Computed values

## rhombohedral CuGeSbSe (R3m), lattice parameters set to CuGeAsSe values
HSE06 results
calculated band-gap energy: 0.00 eV